Calculated properties

rutile F2Mg, carbon incorporated on the magnesium sublattice, growth conditions chosen to minimise the dopant's formation energy, chemical potentials of 0 eV (C) and -6.51 eV (Mg) referenced to the elements
functional: r²SCAN with HSE06 band edges
remark: an unsure finite-size correction; not checked against measurements
E_form at the VBM (q = -2): 19.42 eV
E_form at the VBM (q = -3): 29.05 eV
E_form at the VBM (q = -4): 39.10 eV

cubic S3SeZn4 (space group P-43m), tantalum in an interstitial position, ordered alloy, under the most favorable growth conditions for the defect, Δμ_Ta = -0.25 eV relative to the elemental phase
functional: r²SCAN with HSE06 band edges
remark: a lower state may be missing; an unsure finite-size correction; not checked against measurements
E_form at the VBM (q = +5): 0.33 eV
E_form at the VBM (q = +4): 0.50 eV
E_form at the VBM (q = +3): 0.40 eV

tetragonal AlGaSb2 (space group P-4m2), manganese incorporated on the gallium sublattice, chemically ordered alloy, growth conditions giving the lowest formation energy, Δμ(Mn) = -0.43 eV, Δμ(Ga) = -0.24 eV with respect to elemental Mn and Ga
functional: r²SCAN+rVV10 with HSE06 band edges
remark: not checked against measurements
E_form at the VBM (q = 0): 1.20 eV
E_form at the VBM (q = -1): 1.29 eV
formation energy (E_F = E_g/2): 0.74 eV

luzonite-type AlAs4Ga3, strontium incorporated on the aluminum sublattice, chemically ordered alloy, growth conditions giving the lowest formation energy, Δμ(Sr) = -2.57 eV, Δμ(Al) = -1.14 eV with respect to elemental Sr and Al
functional: r²SCAN with HSE06 band edges
remark: a lower state may be missing; not converged with the cell's size; not checked against measurements
E_form at the VBM (q = 0): 3.17 eV
E_form at the VBM (q = -1): 3.65 eV
formation energy (E_F = E_g/2): 2.81 eV

cubic Al4AsSb3 (space group P-43m), manganese in an interstitial position, ordered alloy, under the most favorable growth conditions for the defect, Δμ_Mn = -0.45 eV relative to the elemental phase
functional: r²SCAN+rVV10 with HSE06 band edges
remark: a lower state may be missing; not checked against measurements
E_form at the VBM (q = +2): 0.20 eV
E_form at the VBM (q = +1): 1.03 eV
formation energy (E_F = E_g/2): 1.63 eV

HfO4Zr (space group Cmmm), lithium in an interstitial position, dopant-favourable growth limit, μ_Li − μ_Li(elemental) = -0.61 eV
functional: r²SCAN with HSE06 band edges + a polaron self-interaction correction
remark: a lower state may be missing; the host itself is unstable; the chemical potentials are unsure; not checked against measurements
E_form at the VBM (q = 0): 0.93 eV

zinc-blende ZnS (space group F-43m), Ag on Zn's site, in the growth that favours it most, with chemical potentials relative to the elements of -0.17 eV for Ag and -1.93 eV for Zn
functional: r²SCAN with HSE06 band edges
remark: the defect may not keep this charge in a larger cell; not checked against measurements
E_form at the VBM (q = +1): 1.06 eV

ferroelectric LiNbO3 (space group R3c), iridium incorporated on the niobium sublattice, growth conditions chosen to minimise the dopant's formation energy, chemical potentials of -0.66 eV (Ir) and -7.72 eV (Nb) referenced to the elements
functional: r²SCAN with HSE06 band edges
remark: not checked against measurements
E_form at the VBM (q = -2): 7.11 eV
formation energy (E_F = E_g/2): 1.29 eV

monoclinic BiSbTe3 (space group P2/m), iridium incorporated on the antimony sublattice, chemically ordered alloy, growth conditions giving the lowest formation energy, Δμ(Ir) = -1.13 eV, Δμ(Sb) = -0.33 eV with respect to elemental Ir and Sb
functional: r²SCAN+rVV10 with HSE06 band edges
remark: an unsure finite-size correction; not checked against measurements
E_form at the VBM (q = 0): 1.23 eV
formation energy (E_F = E_g/2): 1.23 eV

B-Nb2O5 (space group C2/c), Pt on Nb's site, in the growth that favours it most, with chemical potentials relative to the elements of 0 eV for Pt and -7.36 eV for Nb
functional: r²SCAN with HSE06 band edges
remark: a lower state may be missing; not checked against measurements
E_form at the VBM (q = -2): 7.36 eV
E_form at the VBM (q = -3): 11.21 eV

orthorhombic MgO2Zn (space group Pmc2_1), erbium incorporated on the magnesium sublattice, ordered alloy phase, chemical potential of erbium set to 0 eV and of magnesium to 0 eV, measured from their elemental values
functional: r²SCAN with HSE06 band edges
remark: the guest's 4f shell is frozen; not checked against measurements
E_form at the VBM (q = +1): -4.23 eV
formation energy (E_F = E_g/2): -2.29 eV

wurtzite BeO (space group P6_3mc), iridium incorporated on the beryllium sublattice, atoms exchanged with reservoirs of the pure elements
functional: HSE06
remark: an unsure finite-size correction; a hybrid suits this metal reservoir poorly; not checked against measurements
E_form at the VBM (q = -5): 46.97 eV

monoclinic Al7N8Sc (space group Cm), iridium incorporated on the scandium sublattice, chemically ordered alloy, growth conditions giving the lowest formation energy, Δμ(Ir) = 0 eV, Δμ(Sc) = -3.33 eV with respect to elemental Ir and Sc
functional: r²SCAN with HSE06 band edges
remark: the host itself is unstable; the chemical potentials are unsure; the defect may not keep this charge in a larger cell; an unsure finite-size correction; not checked against measurements
E_form at the VBM (q = +4): -0.12 eV

cubic O3Sc2 (space group Ia-3), rhenium incorporated on the scandium sublattice, 8a site, 6-fold coordinated by O, average neighbour distance 2.12 Å, at the chemical potentials giving the lowest formation energy, μ_Re = 0 eV and μ_Sc = -5.96 eV referenced to the elements
functional: r²SCAN with HSE06 band edges
remark: an unsure finite-size correction; not checked against measurements
E_form at the VBM (q = +4): -7.45 eV

cubic AlGa3P4 (space group P-43m), cobalt incorporated on the gallium sublattice, chemically ordered alloy, growth conditions giving the lowest formation energy, Δμ(Co) = -0.53 eV, Δμ(Ga) = -0.54 eV with respect to elemental Co and Ga
functional: r²SCAN with HSE06 band edges
remark: not checked against measurements
E_form at the VBM (q = +1): 1.57 eV
E_form at the VBM (q = 0): 1.80 eV
E_form at the VBM (q = -1): 2.39 eV
E_form at the VBM (q = -2): 4.54 eV
formation energy (E_F = E_g/2): 1.25 eV

ceria (CeO2), chromium incorporated on the cerium sublattice, growth conditions chosen to minimise the dopant's formation energy, chemical potentials of -4.49 eV (Cr) and -8.97 eV (Ce) referenced to the elements
functional: r²SCAN with HSE06 band edges
remark: a lower state may be missing; not checked against measurements
E_form at the VBM (q = -2): 9.29 eV

galena (PbS) (space group Fm-3m), lithium incorporated on the lead sublattice, growth conditions chosen to minimise the dopant's formation energy, chemical potentials of -2.27 eV (Li) and -1.34 eV (Pb) referenced to the elements
functional: r²SCAN+rVV10 with HSE06 band edges
remark: not checked against measurements
E_form at the VBM (q = -1): 0.32 eV
formation energy (E_F = E_g/2): -0.09 eV

zinc blende CdTe, gadolinium incorporated on the cadmium sublattice, growth conditions chosen to minimise the dopant's formation energy, chemical potentials of -2.64 eV (Gd) and 0 eV (Cd) referenced to the elements
functional: r²SCAN+rVV10 with HSE06 band edges
remark: the guest's 4f shell is frozen; not checked against measurements
E_form at the VBM (q = +1): 0.02 eV
formation energy (E_F = E_g/2): 0.81 eV

tetragonal MgSe2Zn (space group P-4m2), fluorine in an interstitial position, ordered alloy, under the most favorable growth conditions for the defect, Δμ_F = -4.38 eV relative to the elemental phase
functional: r²SCAN+rVV10 with HSE06 band edges + a polaron self-interaction correction
remark: a lower state may be missing; not checked against measurements
E_form at the VBM (q = 0): 1.88 eV

GeAsSe (space group Pnna), interstitial Au, in the growth that favours it most, with chemical potentials relative to the elements of -0.03 eV for Au
functional: r²SCAN+rVV10 with HSE06 band edges
remark: a lower state may be missing; not checked against measurements
E_form at the VBM (q = +3): 0.18 eV
E_form at the VBM (q = +1): -0.23 eV
E_form at the VBM (q = 0): 1.92 eV
E_form at the VBM (q = -1): 3.37 eV
formation energy (E_F = E_g/2): 0.90 eV

rhombohedral AlLaO3, lithium in an interstitial position, dopant-favourable growth limit, μ_Li − μ_Li(elemental) = -0.21 eV
functional: r²SCAN with HSE06 band edges
remark: a lower state may be missing; not checked against measurements
E_form at the VBM (q = +1): -1.11 eV
formation energy (E_F = E_g/2): 1.55 eV

α-Ga2O3 (space group R-3c), carbon incorporated on the oxygen sublattice, growth conditions chosen to minimise the dopant's formation energy, chemical potentials of 0 eV (C) and -3.34 eV (O) referenced to the elements
functional: r²SCAN with HSE06 band edges
remark: an unsure finite-size correction; not checked against measurements
E_form at the VBM (q = +6): -9.59 eV
E_form at the VBM (q = +5): -7.17 eV
formation energy (E_F = E_g/2): 3.37 eV

rock salt PbSe, platinum incorporated on the lead sublattice, growth conditions chosen to minimise the dopant's formation energy, chemical potentials of -0.2 eV (Pt) and -0.77 eV (Pb) referenced to the elements
functional: r²SCAN+rVV10 with HSE06 band edges
remark: not checked against measurements
E_form at the VBM (q = 0): 1.78 eV
formation energy (E_F = E_g/2): 1.78 eV

tetragonal Al2AsSb (space group P-4m2), lanthanum incorporated on the aluminum sublattice, chemically ordered alloy, growth conditions giving the lowest formation energy, Δμ(La) = -2.54 eV, Δμ(Al) = 0 eV with respect to elemental La and Al
functional: r²SCAN+rVV10 with HSE06 band edges
remark: not converged with the cell's size; not checked against measurements
E_form at the VBM (q = 0): 2.33 eV
E_form at the VBM (q = -1): 4.04 eV
formation energy (E_F = E_g/2): 2.33 eV